Calculated properties

## Mg<sub>8</sub>Zn<sub>2</sub>S<sub>8</sub>TeSe in Cm
MACE-MPA-0 (machine-learned potential) results
formation energy: -1.2 eV/atom

## MgLa2Sn9 in P4/mmm, neutral La vacancy, 24-atom cell
PBEsol results
electronic DOS in a window of about ±0.4 eV centered on the Fermi energy: 0.517 states/eV per atom

## SrCuAl<sub>2</sub> in R-3m, europium-on-strontium substitution (Eu<sub>Sr</sub>), 1 in 8
r²SCAN results
remark: doubtful
energy of substitution: -0.3 eV

## Hf<sub>4</sub>PdCu in P4/mmm, (110) face, 11.2 Å film
N12 results
electronic DOS in a window of about ±0.2 eV centered on the Fermi energy: 0.766 states/eV per atom

## Ru<sub>3</sub>AuAl<sub>4</sub> in Pmmm, silicon-on-aluminum substitution (Si<sub>Al</sub>) (next to 6 Al and 8 Ru), 1 in 16
r²SCAN results
electronic DOS in a window of about ±0.4 eV centered on the Fermi energy: 0.189 states/eV per atom

## V<sub>8</sub>W in I4/mmm
MACE-MPA-0 (machine-learned potential) results
remark: without LO-TO splitting
ω<sub>max</sub>(Γ): 261 cm⁻¹

## V<sub>2</sub>Pd<sub>3</sub> in I4/mmm, cobalt-on-palladium substitution (Co<sub>Pd</sub>) (next to 4 Pd and 8 V), 1 in 15
r2SCAN+rVV10 results
electronic DOS in a window of about ±0.4 eV centered on the Fermi energy: 0.906 states/eV per atom

## TlGaF<sub>6</sub> in R-3, silicon-on-gallium substitution (Si<sub>Ga</sub>), 1 in 4
MACE-MPA-0+D3(BJ) (machine-learned potential) results
energy of substitution: -3.5 eV

## Mg<sub>8</sub>C<sub>8</sub>GeN<sub>15</sub> in C2/m, far pair
HSE06 results
remark: doubtful: it includes the strain energy of another functional's geometry
E<sub>int</sub> of the pair (< 0 for attraction): -0.216 eV

## V<sub>4</sub>AuAsN<sub>2</sub> in P-6m2
r2SCAN+SOC results
remark: doubtful: it includes the strain energy of another functional's geometry
formation energy: -0.8 eV/atom

## NiCuS<sub>4</sub>, chlorine-on-sulfur substitution (Cl<sub>S</sub>) (site 2 of 2) in a sheet, 1 in 24
r2SCAN+rVV10 results
workfunction: 5.3 eV

## VNICl<sub>3</sub>, sulfur-on-chlorine substitution (S<sub>Cl</sub>) (site 3 of 3) in a sheet, 5.56% S
PBEsol results
total spin magnetic moment of the cell: 1 Bohr magnetons
maximum local spin moment: 0.283 Bohr magnetons

## α-ThCl<sub>4</sub>, (100) face, 6.4 Å film
PBEsol results
remark: doubtful: the cells may differ in a second way, such as a distortion that only some of them made, so their differences needn't come from the stated change
surface formation energy: 0.1 J/m^2

## sulphotsumoite (Bi<sub>3</sub>Te<sub>2</sub>S), zinc-on-bismuth substitution (Zn<sub>Bi</sub>) (next to 3 S), 1 in 18
LDA results
remark: doubtful: it includes the strain energy of another functional's geometry
energy of substitution: 0.2 eV

## Ti<sub>3</sub>MoPt in Cmcm
EAM (force field) results
atomic volume: 17 Å^3/atom

## CrRh<sub>2</sub> in P6<sub>3</sub>/mmc, (0001) face, 12.7 Å film
PBEsol results
surface formation energy: 1.7 J/m^2